LDA gives BaAu2Al2 [C2/m] (at 0.5 GPa) (remark: doubtful: it includes the strain energy of another functional's geometry) an enthalpy relative to the P4/nmm phase of 77.42 meV atom⁻¹.